First-principles data

With r²SCAN+rVV10, we obtain for P63/mmc GaSe(0001) on F-43m AlP(110), fit 3 a work of separation per unit area of 0.193 J/m², a shortest film–substrate distance of 3.48 angstrom and a dipole-induced potential shift at the interface of -0.0747 eV.
Calculations on a film of hexagonal YGa<sub>2</sub> (11-20) on orthorhombic PtSi (101) with r²SCAN+rVV10 yield a work of separation per unit area of 2.80 J/m², a shortest film–substrate distance of 2.45 angstrom and a ΔΦ (YGa<sub>2</sub> relative to PtSi) of -0.745 eV.
Calculations on I-42d AgInTe2(110) on Pnma Ca3SiO(001) with r²SCAN+rVV10 yield a work of separation per unit area of 1.35 J/m², a shortest film–substrate distance of 2.51 angstrom and a dipole-induced potential shift at the interface of 2.36 eV.
Calculations on R-3c Al2O3(01-12) on Fm-3m BaTe(100) with r²SCAN+rVV10 yield a work of separation per unit area of 0.917 J/m², a shortest film–substrate distance of 2.76 angstrom and a dipole-induced potential shift at the interface of 0.471 eV.
Calculations on a film of monoclinic Ga<sub>2</sub>O<sub>3</sub> (100) on orthorhombic Sr<sub>3</sub>Sn<sub>2</sub>O<sub>7</sub> (100) with r²SCAN+rVV10 yield a work of separation per unit area of 0.882 J/m², a shortest film–substrate distance of 1.95 angstrom and a dipole-induced potential shift at the interface of 2.11 eV.
Calculations on a film of monoclinic BeP<sub>2</sub> (110) on cubic AlSb (110) with r²SCAN+rVV10 yield a work of separation per unit area of 0.760 J/m², a shortest film–substrate distance of 2.32 angstrom and a dipole-induced potential shift at the interface of 0.532 eV.
With r²SCAN+rVV10, we obtain for Pb(111) on HfN(001) (rock salt structure) an interface separation energy of 1.51 J/m², an interfacial work of adhesion (bounded above by 2γ of the metal) of 0.931 J/m², a contact angle (CA) of 0 deg and a film–substrate separation of 2.96 angstrom.
With r²SCAN+rVV10, we obtain for a film of trigonal Si<sub>3</sub>N<sub>4</sub> (10-10) on orthorhombic GdScO<sub>3</sub> (100) a work of separation per unit area of 3.58 J/m², a shortest film–substrate distance of 1.64 angstrom and a dipole-induced potential shift at the interface of 3.24 eV.
With r²SCAN+rVV10, we obtain for a film of tetragonal HfO<sub>2</sub> (101) on trigonal HfS<sub>2</sub> (0001) a work of separation per unit area of 0.440 J/m², a shortest film–substrate distance of 3.09 angstrom and a dipole-induced potential shift at the interface of 0.719 eV.
With r²SCAN+rVV10, we obtain for P63/mmc Co(0001) on P-3m1 Mg3Sb2(01-11), fit 2 (remark: this method failed a lab check: work of separation) a work of separation per unit area of 1.74 J/m².
Calculations on a film of hexagonal Er (0001) on cubic LaMg<sub>3</sub> (111) with r²SCAN+rVV10 yield a work of separation per unit area of 2.04 J/m², a shortest film–substrate distance of 2.99 angstrom and a ΔΦ (Er relative to LaMg<sub>3</sub>) of -0.296 eV.
With r²SCAN+rVV10, we obtain for a film of tetragonal BaHCl (001) on cubic Ca<sub>3</sub>PN (100) a work of separation per unit area of 0.493 J/m², a shortest film–substrate distance of 2.72 angstrom and a dipole-induced potential shift at the interface of 0.842 eV.
With r²SCAN+rVV10, we obtain for a film of rhombohedral NiTiO<sub>3</sub> (10-11) on rhombohedral Al<sub>2</sub>O<sub>3</sub> (01-12) a work of separation per unit area of 1.53 J/m², a shortest film–substrate distance of 1.82 angstrom and a dipole-induced potential shift at the interface of 0.175 eV.
With r²SCAN+rVV10, we obtain for a film of cubic Au (110) on orthorhombic Ca<sub>3</sub>AsN (100) (remark: this method failed a lab check: work of separation) a work of separation per unit area of 2.08 J/m².
Calculations on a film of cubic Pd (111) on rhombohedral Ba<sub>2</sub>PCl (0001) with r²SCAN+rVV10 (remark: this method failed a lab check: work of separation) yield a work of separation per unit area of 0.846 J/m².
With r²SCAN+rVV10, we obtain for a film of tetragonal Ca<sub>3</sub>BN<sub>3</sub> (110) on tetragonal LaCuOSe (101) a work of separation per unit area of 0.976 J/m², a shortest film–substrate distance of 1.93 angstrom and a dipole-induced potential shift at the interface of -0.110 eV.
Calculations on a film of cubic MgSe (100) on TiO<sub>2</sub> (112) (I4<sub>1</sub>/amd) with r²SCAN+rVV10 yield a work of separation per unit area of 1.16 J/m², a shortest film–substrate distance of 1.99 angstrom and a dipole-induced potential shift at the interface of -0.820 eV.
Calculations on a film of cubic Ag (111) on trigonal SrZn<sub>2</sub>P<sub>2</sub> (10-11), lattice match 4 with r²SCAN+rVV10 (remark: this method failed a lab check: work of separation) yield a work of separation per unit area of 1.04 J/m².
With r²SCAN+rVV10, we obtain for Pnma NiSi(001) on 4H SiC(11-20) (remark: this method failed a lab check: work of separation) a work of separation per unit area of 3.15 J/m².
With r²SCAN+rVV10, we obtain for P63/mmc C(0001) on Pnma BiCuS2(001) (remark: this method failed a lab check: work of separation) a work of separation per unit area of 0.302 J/m².
With r²SCAN+rVV10, we obtain for a film of cubic CdSe (111)A on hexagonal WSe<sub>2</sub> (0001) a work of separation per unit area of 0.328 J/m², a shortest film–substrate distance of 3.32 angstrom and a dipole-induced potential shift at the interface of 0.285 eV.
With r²SCAN+rVV10, we obtain for a film of orthorhombic SrZrO<sub>3</sub> (001) on tetragonal AlInP<sub>2</sub> (100) [zincblende (110)] a work of separation per unit area of 1.89 J/m², a shortest film–substrate distance of 1.77 angstrom and a dipole-induced potential shift at the interface of -1.63 eV.
Calculations on P63/mmc Ti(0001) on I41/amd BaCu2O2(100) with r²SCAN+rVV10 (remark: this method failed a lab check: work of separation) yield a work of separation per unit area of 2.89 J/m².
Calculations on P21/c As2S3(010) on I-42d AgGaSe2(110) with r²SCAN+rVV10 yield a work of separation per unit area of 0.269 J/m², a shortest film–substrate distance of 2.76 angstrom and a dipole-induced potential shift at the interface of -0.429 eV.